- an adlayer of atomic Ir on Si-terminated IrSi(011) (axes b < a < c), 1.57 nm² cell: rev-vdW-DF2 (remark: not checked against measurements; the surface itself rearranges; lies above a mixture of thinner and denser layers in rev-vdW-DF2; may be far too high, as forms that rebuild the surface were set aside) E_f per adsorbate at 10.2 nm⁻² (average, referenced to bulk Ir) 0.78 eV, E_f per adsorbate at 12.7 nm⁻² (average, referenced to bulk Ir) 0.69 eV
- single manganese atom on the ruthenium (0001) surface covered by a full monolayer of hydrogen at fcc hollow sites: transition-state theory on rev-vdW-DF2 with r²SCAN+rVV10's prefactor (remark: the same calculation in r2SCAN+rVV10 missed its lab check on barriers) Γ_hop per path in the easiest direction at 25 °C 8.1e+07 s⁻¹, Γ_hop per path in the easiest direction at 100 °C 6.9e+08 s⁻¹, Γ_hop per path in the easiest direction at 250 °C 8e+09 s⁻¹, Γ_hop per path in the easiest direction at 400 °C 3.1e+10 s⁻¹
- Mg3Pt [P63/mmc], relaxed using the r2SCAN functional: r²SCAN + spin-orbit coupling + Boltzmann transport with a constant mean free path (remark: the same calculation in r2SCAN missed its lab check; a component's sign depends on the scattering that is assumed) ordinary Hall coefficient R0 at 295 K in a weak field parallel to a (negative for electron-like carriers) -0.803 ×10⁻¹⁰ m³/C, 295 K low-field ordinary Hall coefficient (B along c, electrons negative, holes positive) 1.71 ×10⁻¹⁰ m³/C, ordinary ⟨RH⟩ (295 K, B → 0, orientation average) 0.034 ×10⁻¹⁰ m³/C
- pair of bare Mo(110) and, as its reference, amorphous SiO2 with 4.1 OH/nm², initial uptake of tricarbonyl(trimethylenemethane)ruthenium after the inhibitor butanal (100 Pa; a layer with a one-molecule gap in each cell wherever it stays), under 10 Pa of precursor: transition-state theory on rev-vdW-DF2//r²SCAN+rVV10 (no better than guessing on published processes) (remark: this method missed its lab check on sticking probabilities; first steps on ideal surfaces, not a film's selectivity; one patch of a glass that a learned potential made; the limits are for a further step that takes 1 s or no time; the reference surface relaxed to a lower form; the slab has a lower form; this approach missed its lab check on selectivity; uptake on Mo(110) is rough) lower bound on log10(r_uptake on Mo(110) / r_uptake on SiO2) at 250 °C -15.7, lower bound on log10(r_uptake on Mo(110) / r_uptake on SiO2) at 350 °C -13.3, log10(uptake rate on Mo(110) / uptake rate on SiO2) at 250 °C, upper limit -13.3, log10(uptake rate on Mo(110) / uptake rate on SiO2) at 350 °C, upper limit -9.3
- 4H-CSi, diffusion of interstitial Sn, path: the lowest for long-range travel within one plane, charge 0: HSE (remark: depends on the cell's size; not checked against measurements) migration energy 2.79 eV, volume of migration, defined as +∂Em/∂p 0.4 Å3, strain derivative of the migration barrier for biaxial strain in the (001) plane (tensile positive) 377 meV/%, minimum strain derivative of the migration barrier over orientations, uniaxial stress along [100] (tensile strain positive) 99 meV/%, largest (most positive) strain coefficient of the migration energy among orientations, under uniaxial tension along [100] 180 meV/%
- In-Ga-Zn oxide (amorphous, 1:3:2 metal atomic ratio), Zn atom (bonded to 4 O; 3.34 Å from the defect) at an O vacancy holding two H (charge 0; as two H on metals; the missing O was bonded to 2 Ga and 1 Zn; nearest metals Ga at 1.7 Å, Zn at 2.0 Å, Ga at 2.0 Å, Ga at 3.1 Å and In at 3.4 Å): r²SCAN (remark: not checked against measurements; a learned potential made the glass; with the core hole its sign may differ) initial-state ΔBE(Zn 1s) vs. the Zn mean in the defect-free film 0.44 eV, Zn 1s binding energy shift in the initial-state approximation, relative to the same atom without the defect 0.26 eV
- α-cristobalite SiO2(101) with 4.9 single Si-OH groups per nm², reaction O-SiH(NMe2)2* + OH → O-Si(NMe2)2(OH)* + H (ligand's substitution by a radical; following O-H* + SiH(NMe2)3 → O-SiH(NMe2)2* + HNMe2; the grafted Si is bonded to one O of the surface), in-plane supercell area 1.63 nm²: r²SCAN+rVV10 (remark: not checked against measurements; a higher saddle may lie on the way; depends on whether the radical takes a hydrogen bond; the surface has already gained unpaired spins) activation barrier from the adsorbed state 0.02 eV
- a stack of monoclinic HfO2(010) between Pt(111) electrodes, interface 1: GGA-PBEsol (remark: one small model of the interface; the same calculation in HSE06 failed its lab check) electron Schottky barrier height at the metal/oxide interface 1.93 eV
- gaseous BCl(OH2), name: aquachloroboron: ωB97X-D3(BJ) Hirshfeld charge of the boron atom 0.06 e, Hirshfeld charge of the chlorine atom 0.03 e, Hirshfeld charge on the aqua ligand -0.08 e
- monoclinic HfO2(-111) hydroxylated to 2.3 bridged and 2.3 terminal OH groups/nm², Cl atom (bonded to Ti; one of 2 alike) of intact adsorbed TiCl4, coverage = 0.76/nm2: HSE06 ΔSCF on r²SCAN+rVV10 geometries (remark: not checked against measurements; a bond of the surface opens) Cl 2p3/2 core-level shift (CLS) from the line of Cl bound to Ti in gas-phase TiCl4 -2.33 eV
- InAs (F-43m) at 6.25% Se occupancy of the As site (1.1×10²¹ Se atoms per cm³), neutral dopants in a periodic supercell, lattice constants fixed at the undoped r2SCAN+rVV10 values, without SOC: r²SCAN (remark: not checked against measurements; the sampled k-points may miss some valleys) Fermi level relative to the conduction band minimum of the undoped host at the same electron concentration with a jellium background 1.451 eV
- B4CoSc [Pbam], r²SCAN meta-GGA geometry, axes labelled b, a, c from longest to shortest: HSE06 + Boltzmann transport with a constant relaxation time (remark: the same calculation in r2SCAN missed its lab check on Hall coefficients for a constant mean free path; the mean Hall coefficient's sign depends on the scattering that is assumed) ordinary Hall coefficient R0 at 295 K in a weak field parallel to a (negative for electron-like carriers) 1.99 ×10⁻¹⁰ m³/C, low-field Hall coefficient R0 for H ∥ b at T = 295 K 4.66 ×10⁻¹⁰ m³/C, 295 K low-field ordinary Hall coefficient (B along c, electrons negative, holes positive) -2.77 ×10⁻¹⁰ m³/C, ordinary ⟨RH⟩ (295 K, B → 0, orientation average) 1.29 ×10⁻¹⁰ m³/C
- Ti on a Sc site at the Σ3 (112)[1-10] symmetric tilt grain boundary of L1_2-ordered Al3Sc, one impurity atom per 1.64 nm²: RPBE (remark: not checked against measurements; the cut leaves faces that lie above the crystal's plain ones) effect of solute on work of separation, per solute atom, Rice-Wang (positive = cohesion-enhancing, negative = embrittling), ground-state solute site on either fracture surface 0.10 eV
- Cu_n cluster (n = 5) adsorbed on a 1T-phase HfS2 monolayer, energetically best arrangement flat on the substrate: r²SCAN+rVV10 (remark: the flat form isn't level) min. d(Cu–Cu), intracluster 2.33 Å, shortest distance to a surface S atom 2.18 Å, cluster net charge from Bader analysis 1.17 e, sum of the Hirshfeld spin moments of the cluster atoms 0.0 μB, binding energy of the cluster to the surface, relative to the free cluster in the same frozen geometry (positive if bound) 4.72 eV
- Ti [P63/mmc], phosphorus on a titanium site at an I2-type (0001) stacking fault: r²SCAN magnetic moment of P at the site nearest the fault plane 0.00 μB
- single Cu adatom on TiN(111) with 1 ML of O occupying the sites of the next N layer, no reaction with the surface: GGA-PBEsol (remark: the same calculation in r2SCAN+rVV10 missed its lab check; an idealized termination) binding energy relative to the free atom (positive = bound) 2.01 eV